Calculated properties

We ran ωB97X-D3(BJ) on the gas-phase protolysis YCp3 + N2H4 → Y(NH2NH)Cp2 + CpH and found that its Y–C interatomic distance for the bond that reacts in the first reactant is 2.64 Å, its Y–C Mayer bond order in the first reactant (reacting bond) is 1.49, its Hirshfeld atomic charge on yttrium in reactant 1 is 0.56 e, its length of the hydrogen–nitrogen bond that reacts in the second reactant is 1.02 Å and its Mayer bond order (MBO) of the reactive H–N bond in the second reactant is 0.99.